Calculated properties

DFT (r2SCAN) run on HgTl2PbBr4 (C2/m, #12) finished: B0 = 17 GPa
DFT-PBEsol run on RbInBr2 (C2/c, #15) finished: B0 = 12 GPa
DFT-PBEsol run on La3IrPd2Sn3 (P-62m, #189) finished: B0 = 101 GPa
MACE-MPA-0+D3(BJ) (machine-learned potential) run on Sb4TeSe3Br4 (P3m1, #156) finished: B0 = 21 GPa
SevenNet-0 (machine-learned potential) run on Cs4IrS3O (P1) (remark: not the ground state) finished: B0 = 13 GPa
DFT (r2SCAN) run on L12 ZnPt3 (Pm-3m, #221) finished: B0 = 236 GPa
PET-OMat-S+D3(BJ) (machine-learned potential) run on CoIrSb2P2 (Pc, #7) finished: B0 = 148 GPa
DFT (r2SCAN) run on Cu2Al4AsPSe4 (C222, #21) finished: B0 = 76 GPa
DFT-PBEsol run on Cs2LiAlH6 (Fm-3m) finished: B0 = 28 GPa
DFT (r2SCAN) run on Al3N2P (Cmc21, #36) finished: B0 = 158 GPa
PET-OMat-S (machine-learned potential) run on Zr5Ru (C2/m) finished: B0 = 100 GPa
PET-OMat-S (machine-learned potential) run on MgPb2S2Se (P3m1, #156) finished: B0 = 53 GPa
PET-OMat-S (machine-learned potential) run on Sc2Zn (I4/mmm, #139) finished: B0 = 61 GPa
DFT-PBEsol run on Nb8Ni3Pt (I4mm, #107) finished: B0 = 202 GPa
DFT-PBEsol run on Sc4CSeS2 (Cmmm, #65) finished: B0 = 114 GPa
SevenNet-0 (machine-learned potential) run on CaMgNbN3 (C2, #5) (remark: doubtful: the cell is unstable against strain in DFT) finished: B0 = 130 GPa
SevenNet-0 (machine-learned potential) run on Sr2LaMg3Pd6Hg3 (F222, #22) finished: B0 = 67 GPa
DFT-PBEsol run on CsNa2H2F (Immm, #71) finished: B0 = 22 GPa
DFT-PBEsol run on Nb4ZnSnC2 (P-6m2, #187) finished: B0 = 174 GPa
DFT (r2SCAN) run on In2CS (P-4m2, #115) finished: B0 = 87 GPa
MACE-MPA-0 (machine-learned potential) run on Ba2UCoO6 (Fm-3m, #225) finished: B0 = 98 GPa
DFT-PBEsol run on Mn4Co8ZnIn3 (Pm-3m, #221) finished: B0 = 187 GPa
DFT (r2SCAN) run on La4Ir4Zn3Pd (P2/m, #10) finished: B0 = 125 GPa
DFT-PBEsol run on Nb2TiVS5O3 (Cm) finished: B0 = 101 GPa